Simulation summary

Compound	Functional	Remark	E_seg relative to the most stable bulk Ir site (negative = bound) [eV]
C grain-boundary diffusion in fcc Ir along the Σ5 (210)[001] symmetric tilt boundary	PBEsol	the same calculation in r2SCAN missed its lab check	-1.72